DFT-r2SCAN run on Hf5C4O [R-3m], on the lattice of Ti5C4O finished: density of states within about 0.2 eV of the Fermi energy = 0.224 states/eV per atom, G_VRH = 279.3 GPa, Hill-averaged Young's modulus = 707.4 GPa, C11 = 871.9 GPa, C12 = 281.4 GPa, C13 = 369.1 GPa
LDA+SOC run on Fe2MgMnN [P4/mmm, #123], (001) plane strained biaxially by -1% finished: density of states within about 0.2 eV of the Fermi energy = 0.971 states/eV per atom, maximum site-projected spin moment = 1.435 μB, largest orbital moment magnitude on any atom = 0.038 μB